Compound & Case & Method & Remark & k_B T² d ln k_des/dT for the gaseous product at 250 °C [eV] & log10 A (s⁻¹) for desorption of the gaseous product at 250 °C & log10 of the first-order rate constant for desorption of the gaseous product in s⁻¹ at 250 °C \\
\hline
amorphous HfO2 surface bearing 6.7 OH groups per nm² & reaction C3H4F3S* + H* → CF3C2H4SH at a full inhibitor layer of CF3C2H4SH (bound by CF3C2H4SH + OH* → C3H4SF3* + H2O; 3.3 per nm²), 1.19 nm² of surface per supercell & transition-state theory on r²SCAN+rVV10 & this method missed its lab check on layers' densities and losses; one patch of a glass that a learned potential made & 1.30 & 18.4 & 5.9 \\